Computed values

[r2SCAN meta-GGA] an O vacancy holding one H in amorphous InGaZnO4 of low density (5.24 g/cm³), charge 0, with H bonded to Ga at 1.64 Å, Ga at 1.84 Å, and 2.65 Å from the nearest O (remark: a learned potential made the glass): net charge on H by Bader partitioning = -0.47 e